Crystal	Case	Theory	Normal kinetic energy of GeH at 123.99 fs [eV]	Normal kinetic energy of GeH at 164.19 fs [eV]
(110)-oriented Ge slab with each top Ge atom singly terminated by H	recoil ejection of GeH from the surface, single 8.827 eV recoil event, entire GeH fragment knocked perpendicularly away from the surface, initially held by 3 Ge–Ge bonds with its Ge atom 1.26 Å lower than the highest atom, lateral cell area 1.36 nm², 0 K	r2SCAN molecular dynamics	0.75	0.45